DFT-r2SCAN run on Sc2MgInN (P4/mmm) finished: bulk elastic modulus = 103 GPa